| Crystal | Symmetry | Method | Result |
|---|---|---|---|
| Ca₃PdSb₃ | C2/m | r2SCAN+rVV10 | calcium 3d density of states at the Fermi energy per eV per calcium atom 0.26; palladium 4d density of states at the Fermi energy per eV per palladium atom 0.26; antimony 5s density of states at the Fermi energy per eV per antimony atom 0.035; antimony 5p density of states at the Fermi energy per eV per antimony atom 0.45 |
| Sc₄Rh₂PtIn | R3̄m | r²SCAN | spectral position of the reflectivity minimum 480 nm; reflectivity at the dip wavelength 30 % |